Compound, Space group, Theory, Remark, Heat of formation [eV per atom]
Sn2CdS3, No. 65, DFT (LDA), doubtful: it includes the strain energy of another functional's geometry, -0.66